## hydroxylated monoclinic HfO$_2$(-111) surface (2.3 terminal OH/nm², 2.3 bridging OH/nm²), surface O atom (bonded to 3 Hf, and to Hf of the adsorbate; 1.1 Å below the adsorbate-free surface's top heavy atom) beside intact adsorbed Hf(OtBu)4, coverage 0.57 × 10¹⁴ cm⁻²
r2SCAN+rVV10 results
O-Hf bond length (min): 2.22 angstrom
maximum bond distance r$_{max}$(O–Hf): 2.30 angstrom
substrate–adsorbate bond distance d(O–Hf): 2.21 angstrom